Calculated properties

Crystal, Symmetry, Case, Theory, Remark, Result
a free-standing (101) film of 3 cation layers cut from monoclinic (P21/c) HfO2, -, bare, r2SCAN+rVV10, "not checked against measurements; the film left that phase as it relaxed, and what it became depends on the search", "surface excess energy per unit area relative to the parent crystal, averaged over both sides 1.530 J/m^2; excess energy over the monoclinic bulk crystal (space group P21/c) 1299.6 meV per cation"
"bare, distorted (100) surface of cubic TaN", -, "surface N atom (bonded to 4 Ta, and to Al of the adsorbate; 0.3 Å above the adsorbate-free surface's top heavy atom) beside intact adsorbed AlMe2(OiPr), adsorbate coverage of 0.65 per nm²", r2SCAN on r2SCAN+rVV10 geometries, "the thin slab distorts; the surface is metastable, as it has a lower form", "Bader charge on N in the ground state -1.82 e; final-state Bader charge of N, including the core-hole charge -1.51 e"
the second transition state in the aqueous cleavage of the Si-Si bond of Si(SiH3)3-SiH3 (a cluster model of silicon) by F⁻ with NH4⁺, -, "3 further explicit waters, etchant at 1 mol/L, its parts already together, direct path with no adduct; at this point: H transfer", B3LYP-D4/C-PCM, -, Si–Si distance to the leaving group 3.754 Å; imag. freq. (abs. value) 1134 1/cm
HCOOH adsorbed on the Mo(110) surface with 2.3 preadsorbed EtCp ligands per nm², -, in-plane cell area 1.75 nm², optB88-vdW//rev-vdW-DF2, the same calculation in rev-vdW-DF2 missed its lab check on clean surfaces; the clean surface's cell may differ in width, "E_ads − E_ads(clean surface), positive if weaker 0.16 eV"
TaHBr4 + BH3 → TaH2Br3 + BH2Br (gas-phase ligand exchange), -, -, ωB97X-D3(BJ), -, interatomic distance R(Ta-H) of the newly created bond in the first product 1.74 Å; Mayer bond index for the Ta-H bond formed in the first product 0.97; Ta Hirshfeld charge (first product) 0.48 e; newly formed B–Br bond distance in product 2 1.89 Å; second-product Mayer bond order for the newly created B–Br bond 1.34; charge on the boron centre in the second product by Hirshfeld partitioning 0.15 e
hexagonal molybdenum ditelluride, -, substitutional bismuth on the molybdenum site, DD-RSH-CAM, -, "shortest Bi–Te separation, defect charge -2 2.94 Å; off-centre displacement of the Bi atom at charge -2 0.35 Å"
reaction Al(CH3)3* → Al(CH3)2* + CH3* on Al-terminated RuAl(100) precovered with 1.9 dmbd per nm², -, "1.61 nm² cell, dmbd: 2,3-dimethylbutadiene", r2SCAN+rVV10//rev-vdW-DF2, this method puts whole depositions too far uphill; the program warned about an electronic state, "reaction energy E_rxn, non-interacting separate adsorbates -0.09 eV"
amorphous-phase Ga2O3, -, "O atom (neighbours Ga at 1.91 Å (which has 5 O), Ga at 1.96 Å (4 O), Ga at 1.97 Å (5 O), Ga at 2.14 Å (4 O)), undefected host, quenched structure no. 5, broadening width 1 eV, energies corrected to reproduce the experimental peak in ZnO", r2SCAN with a full core hole, not checked against measurements; a learned potential made the glass, "cross section at the 1st of 3 maxima in the O K-edge NEXAFS spectrum 1.53 Mb; O K-edge absorption cross section at the 2nd of 3 peaks 0.96 Mb; O K-edge XAS peak height (absolute cross section, 3rd of 3 peaks) 0.33 Mb"
"free-standing Hf0.5Zr0.5O2 slab (parent phase: monoclinic P21/c, orientation: (010), cation layers: 6)", -, "Hf and Zr alternate layer by layer, nitrogen incorporated on each face as 1 × (2 N for 3 O) per 27 Å²", r2SCAN+rVV10, not checked against measurements, "Δd_1,2/d_bulk (cation layers counted from the higher-vacuum-level face) -17.1 %; Δd_2,3/d_bulk (cation layers counted from the higher-vacuum-level face) 0.5 %; Δd_3,4/d_bulk (cation layers counted from the higher-vacuum-level face) -0.2 %"
HfF4(100) slab, -, "top Hf atom (originally bonded to 6 F) carrying 4 OH (the surface has 4 F fewer), surface area of 1.52 nm² per cell", r2SCAN+rVV10, -, QTAIM charge of the Hf atom 2.80 e; total ligand charge from Bader analysis -2.56 e; displacement of the Hf atom toward the vacuum 0.08 Å; d_min(Hf–surface) 2.10 Å; number of bonds anchoring the hafnium atom to the surface that remain 2
Co, Fm-3m, "N-O pair (interstitial N and interstitial O), 108-site supercell, 2.54 Å apart, sharing 2 host neighbours, N beside 6 Co, O beside 6 Co", r2SCAN, -, atomic magnetic moment of nitrogen 0.01 μ_B; atomic magnetic moment of oxygen 0.20 μ_B
"(0001) face of alpha-phase Al2O3, hydroxylated to 5.1 terminally bound and 5.1 bridge-bonded OH per nm²", -, "N atom (in C9H17N2Zr; bonded to 2 C and Zr; one of 2 alike) of the adsorbed product of the step O-H* + ZrCp(NMe2)3 → O-Zr(C5H5)(NMe2)2* + HNMe2, adsorbate coverage of 0.73 per nm²", r2SCAN ΔSCF on r2SCAN+rVV10 geometries, not checked against measurements; the product may have lower forms, "N 1s core-level binding-energy shift relative to N bonded to 2 C and Zr in gaseous ZrCp(NMe2)3, averaged over 3 such atoms 1.09 eV; initial-state part of the N 1s shift (relative to N bonded to 2 C and Zr in gaseous ZrCp(NMe2)3, a mean over 3 such atoms) 1.74 eV; final-state (screening) part of the N 1s shift (relative to N bonded to 2 C and Zr in gaseous ZrCp(NMe2)3, a mean over 3 such atoms) -0.65 eV"